PET-OMat-S+D3(BJ) (machine-learned potential) run on NO2 (P-1), at 4.5 GPa finished: Hill shear modulus = 11.59 GPa, polycrystalline Young's modulus (Hill) = 31.36 GPa, Poisson's ratio (Hill) = 0.353
PET-OMat-S+D3(BJ) (machine-learned potential) run on AgAuS (C2/c) finished: Hill shear modulus = 10.41 GPa, polycrystalline Young's modulus (Hill) = 28.47 GPa, maximum zone-centre vibrational frequency of the computational cell = 323.7 cm-1, Poisson's ratio (Hill) = 0.367, polycrystalline longitudinal elastic wave velocity v_l = 2.414 km s⁻¹, transverse sound velocity v_t of the polycrystalline aggregate = 1.105 km s⁻¹
MACE-MPA-0 (machine-learned potential) run on In2PbMgCl6 (R-3) finished: Hill shear modulus = 7.72 GPa, polycrystalline Young's modulus (Hill) = 20.74 GPa, single-crystal elastic constant C11 = 33.54 GPa, single-crystal elastic constant C12 = 20.41 GPa, single-crystal elastic constant C13 = 16.00 GPa, single-crystal elastic constant C33 = 28.55 GPa
PET-MAD-S 1.6 (machine-learned potential) run on CaAlBr6 (Fm-3m) finished: Hill shear modulus = 8.67 GPa, polycrystalline Young's modulus (Hill) = 23.27 GPa, single-crystal elastic constant C11 = 58.52 GPa, single-crystal elastic constant C12 = 7.43 GPa, single-crystal elastic constant C44 = 3.34 GPa, Poisson's ratio (Hill) = 0.342
MACE-MPA-0 (machine-learned potential) run on WCo8 (I4/mmm) finished: Hill shear modulus = 115.6 GPa, polycrystalline Young's modulus (Hill) = 294.9 GPa, single-crystal elastic constant C11 = 397.7 GPa, single-crystal elastic constant C12 = 89.71 GPa, single-crystal elastic constant C13 = 169.5 GPa, single-crystal elastic constant C33 = 320.9 GPa
PET-OMat-S (machine-learned potential) run on murdochite-type Mg6MnO8 finished: Hill shear modulus = 98.86 GPa, polycrystalline Young's modulus (Hill) = 238.5 GPa, single-crystal elastic constant C11 = 244.3 GPa, single-crystal elastic constant C12 = 80.99 GPa, single-crystal elastic constant C44 = 112.3 GPa, Poisson's ratio (Hill) = 0.206
PET-MAD-S 1.6 (machine-learned potential) run on Mg3Y3RhAgZn (P-6) finished: Hill shear modulus = 25.25 GPa, polycrystalline Young's modulus (Hill) = 66.30 GPa, single-crystal elastic constant C11 = 86.38 GPa, single-crystal elastic constant C12 = 36.90 GPa, single-crystal elastic constant C13 = 52.54 GPa, single-crystal elastic constant C33 = 75.79 GPa
PET-OMat-S (machine-learned potential) run on NbCo2Ag (Fm-3m) finished: Hill shear modulus = 50.00 GPa, polycrystalline Young's modulus (Hill) = 137.5 GPa, single-crystal elastic constant C11 = 209.5 GPa, single-crystal elastic constant C12 = 170.9 GPa, single-crystal elastic constant C44 = 92.59 GPa, Poisson's ratio (Hill) = 0.375
PET-OMAD-S (machine-learned potential) run on LiCd2ScTe4 (I-42m) finished: Hill shear modulus = 7.82 GPa, polycrystalline Young's modulus (Hill) = 21.63 GPa, single-crystal elastic constant C11 = 38.50 GPa, single-crystal elastic constant C12 = 28.94 GPa, single-crystal elastic constant C13 = 27.06 GPa, single-crystal elastic constant C33 = 36.46 GPa
SevenNet-0+D3(BJ) (machine-learned potential) run on Y4HfSi3O14 (R-3m) finished: Hill shear modulus = 101.3 GPa, polycrystalline Young's modulus (Hill) = 263.3 GPa, single-crystal elastic constant C11 = 353.0 GPa, single-crystal elastic constant C12 = 147.4 GPa, single-crystal elastic constant C13 = 168.7 GPa, single-crystal elastic constant C33 = 295.7 GPa
Stillinger-Weber (force field) run on Hg5Se4Te (R3m) finished: Hill shear modulus = 17.07 GPa, polycrystalline Young's modulus (Hill) = 45.84 GPa, single-crystal elastic constant C11 = 72.19 GPa, single-crystal elastic constant C12 = 37.06 GPa, single-crystal elastic constant C13 = 35.27 GPa, single-crystal elastic constant C33 = 78.01 GPa
MACE-MPA-0 (machine-learned potential) run on Zr2Ni2GeSb (I-42d) finished: Hill shear modulus = 80.09 GPa, polycrystalline Young's modulus (Hill) = 204.8 GPa, single-crystal elastic constant C11 = 261.5 GPa, single-crystal elastic constant C12 = 102.1 GPa, single-crystal elastic constant C13 = 100.6 GPa, single-crystal elastic constant C33 = 257.9 GPa